Simulation summary

| formula | symmetry | functional | calculated DD-RSH-CAM minimum direct gap minus fundamental gap [eV] |
|---|---|---|---|
| Sc4Ti3O12 | P-1, #2 | DD-RSH-CAM | 0.08 |
| MgAl2O4 spinel | Fd-3m | DD-RSH-CAM | 0.00 |